[PBE+D3(BJ)] monoclinic HfSn2S4Se2 in Cm: average interlayer spacing = 5.907 angstrom
[rev-vdW-DF2] 2H-WTe2, freestanding sheet, layer count 3 (remark: doubtful): average interlayer spacing = 7.045 angstrom
[PBE+D3(BJ)] monoclinic InGaSe2 in Pm: average interlayer spacing = 8.128 angstrom
[PBE+D3(BJ)] monoclinic Hf2ZrTaSe8 in C2/m: average interlayer spacing = 6.075 angstrom
[r2SCAN+D3(BJ)] Hf2ZrS4Te2 in C2/m: average interlayer spacing = 6.466 angstrom
[r2SCAN+D3(BJ)] AlSe in C2/m: average interlayer spacing = 5.515 angstrom
[PBE+D3(BJ)] SnGeSe4 in P2/m: average interlayer spacing = 5.929 angstrom
[PBE+D3(BJ)] SnPtS4 in C2/m: average interlayer spacing = 5.310 angstrom
[PBE+D3(BJ)] monoclinic P2Se3 in P2_1/c: average interlayer spacing = 4.822 angstrom
[r2SCAN+D3(BJ)] Mo2ReS3Se3 in Cm: average interlayer spacing = 6.276 angstrom
[PBE+D3(BJ)] HfZrNbTe6 in Cm: average interlayer spacing = 6.541 angstrom
[PBE+D3(BJ)] monoclinic PdTa2S2Se4 in Cm: average interlayer spacing = 5.942 angstrom
[r2SCAN+D3(BJ)] monoclinic In4Se3S in Cm: average interlayer spacing = 8.376 angstrom
[r2SCAN+D3(BJ)] HfZrS2Se2 in Cm: average interlayer spacing = 6.022 angstrom
[PBE+D3(BJ)] W2HfMoS4Se4 in Pm: average interlayer spacing = 6.111 angstrom
[PBE+D3(BJ)] monoclinic NiPS3 in C2/m (remark: not the ground state): average interlayer spacing = 6.163 angstrom
[PBE+D3(BJ)] InGa5Te6 in Cm: average interlayer spacing = 7.416 angstrom
[PBE+D3(BJ)] In2SeS in Cm: average interlayer spacing = 8.162 angstrom
[PBE+D3(BJ)] monoclinic SnSSe in P2_1/m: average interlayer spacing = 5.918 angstrom
[r2SCAN+D3(BJ)] monoclinic Sb3GaSeS3Te2 in Cm: average interlayer spacing = 9.350 angstrom
[PBE+D3(BJ)] monoclinic As2Te3 in C2/m: average interlayer spacing = 6.990 angstrom
[PBE+D3(BJ)] WMo2S6 in Cm: average interlayer spacing = 6.009 angstrom
[PBE+D3(BJ)] monoclinic HfSnS2Te2 in Pm: average interlayer spacing = 6.376 angstrom
[PBE+D3(BJ)] monoclinic PtSSe in P2_1/m: average interlayer spacing = 4.744 angstrom